First-principles data

Task: estimate the r2SCAN+rVV10 result for a loss peak (mostly the rock of CH2 bonded to C and N) in the infrared difference spectrum (after less before, reacting groups only, field normal to the surface, 20 cm-1 line width) of the step O-H* + O-Hf(NEtMe)3* → (O)2Hf(NEtMe)2* + HNEtMe (earlier: Hf(NEtMe)4 binds at O-H and loses NEtMe as HNEtMe) on a-SiO<sub>2</sub> with 4.1 surface OH sites per nm² (in-plane cell area of 1.5 nm²) (remark: not checked against measurements; one small patch, and a learned potential made the glass; the product may have lower forms).
Answer: infrared intensity lost (per cell, as that of one line of the same height) 10 km/mol

Task: estimate the r2SCAN+rVV10 result for a loss peak (mostly the Ge-H stretch of GeH bonded to three Ge) in the infrared difference spectrum (after less before, reacting groups only, field normal to the surface, 20 cm-1 line width) of the step GeH3* → GeH* + H2(g) (at two bonded surface atoms (Ge-GeH3 and Ge-H)) on H/Ge(110) (H-capped everywhere but the reacting site) (in-plane cell area of 1.4 nm²) (remark: not checked against measurements; this method's intensities are noisy on Si and Ge, and weak ones by twofold or more; the product may have lower forms).
Answer: infrared intensity lost (per cell, as that of one line of the same height) 25 km/mol

Task: estimate the r2SCAN+rVV10 result for a loss peak (mostly the Si-H stretch of SiH bonded to three Si) in the infrared difference spectrum (after less before, reacting groups only, field normal to the surface, 20 cm-1 line width) of the step Cl* + H* → HCl(g) (at two bonded surface atoms (Si-Cl and Si-H)) on H/Si(110) (H-capped everywhere but the reacting site) (in-plane cell area of 1.3 nm²) (remark: not checked against measurements; this method's intensities are noisy on Si and Ge, and weak ones by twofold or more; the product may have lower forms).
Answer: infrared intensity lost (per cell, as that of one line of the same height) 13 km/mol

Q: What does r2SCAN+rVV10 give for a loss peak (mostly the O-H stretch of OH bonded to two Al; the higher in wavenumber of 2 such) in the infrared difference spectrum (after less before, reacting groups only, field normal to the surface, 20 cm-1 line width) of the step O-H* + SiMe3(NMe2) → O-SiMe3* + HNMe2 on hydroxylated α-Al<sub>2</sub>O<sub>3</sub>(0001) (15.3 bridging OH/nm²) (in-plane cell area of 1.4 nm²) (remark: not checked against measurements; the product may have lower forms)?
A: The infrared intensity lost (per cell, as that of one line of the same height) is 3.8 km/mol.

Task: estimate the r2SCAN+rVV10 result for a loss peak (mostly the bend of NH bonded to two Si) in the infrared difference spectrum (after less before, reacting groups only, field normal to the surface, 20 cm-1 line width) of the step N-H* + Hf(NMe2)4 → N-Hf(NMe2)3* + HNMe2 on β-Si<sub>3</sub>N<sub>4</sub>(0001) with NH<sub>2</sub> and NH coverages of 6.0 and 6.0 nm⁻² (in-plane cell area of 1.5 nm²) (remark: not checked against measurements; the product may have lower forms).
Answer: infrared intensity lost (per cell, as that of one line of the same height) 14 km/mol

Q: What does r2SCAN+rVV10 give for a loss peak (mostly the C-H stretch of CH2 bonded to C and three Ru; the lower in wavenumber of 2 such) in the infrared difference spectrum (after less before, reacting groups only, field normal to the surface, 20 cm-1 line width) of the step Et* + H* → C2H6 (earlier: C2H6 dissociates at a bond to H) on bare (0001)-oriented Ru (in-plane cell area of 1.0 nm²) (remark: not checked against measurements; the product may have lower forms)?
A: The infrared intensity lost (per cell, as that of one line of the same height) is 4.0 km/mol.

Q: What does r2SCAN+rVV10 give for a loss peak (mostly the antisymmetric N-H stretch of weakly hydrogen-bonded NH2 bonded to Al) in the infrared difference spectrum (after less before, reacting groups only, field normal to the surface, 20 cm-1 line width) of the step N-H* + MoO2Cl2 → N-MoO2Cl* + HCl on saturated AlN(10-10) with one Al–NH<sub>2</sub> bond per topmost Al and one N–H bond per topmost N (in-plane cell area of 0.9 nm²) (remark: not checked against measurements; the product may have lower forms)?
A: The infrared intensity lost (per cell, as that of one line of the same height) is 1.9 km/mol.

Q: What does r2SCAN+rVV10 give for a loss peak (mostly the Ge-H stretch of GeH bonded to Ge and two Si) in the infrared difference spectrum (after less before, reacting groups only, field normal to the surface, 20 cm-1 line width) of the step Si-H* + HfCl4 → Si-HfCl3* + HCl on Si0.5Ge0.5(100)-(2×1), with one H on each dimer atom (1.2 nm² cell) (remark: not checked against measurements; this method's intensities are noisy on Si and Ge, and weak ones by twofold or more; one random arrangement of the alloy; the product may have lower forms)?
A: The infrared intensity lost (per cell, as that of one line of the same height) is 27 km/mol.